Calculated properties

NbV intermetallic (space group Pm-3m, no. 221) by GGA-PBE => average DOS within approximately ±0.4 eV of the Fermi level 1.614 states/eV per atom, maximum zone-centre phonon frequency ω<sub>max</sub> of the modelled cell 235.2 1/cm, polarization-averaged intraband plasma energy 8.454 eV, mean ρ<sub>0</sub> × λ over crystal directions 3.597 10⁻¹⁶ Ω m²
hafnium tantalum molybdenum carbide HfTa<sub>2</sub>Mo<sub>2</sub>C<sub>5</sub> (space group C2/m, no. 12), (110) facet, slab thickness = 11.9 Å by r2SCAN+D3(BJ) (remark: doubtful: it includes the strain energy of another functional's geometry) => surface energy 3.44 J m⁻²
lithium gold phosphide Li<sub>2</sub>AuP (space group P6<sub>3</sub>/mmc, no. 194), Cd<sub>Li</sub> defect, substituted fraction x = 1/16 by AM05 (remark: doubtful: it includes the strain energy of another functional's geometry) => energy of substitution 2.02 eV
yttrium scandium niobium oxide YScNb<sub>2</sub>O<sub>8</sub> (space group P2, no. 3) by GGA-PBEsol => mass per unit volume 5.361 g/cm3, average distance from each atom to its closest neighbor 1.950 Å, lattice parameter a 5.004 Å, b-axis length 5.402 Å, lattice parameter c 5.150 Å, angle between the a and c axes of the conventional cell 95.17 °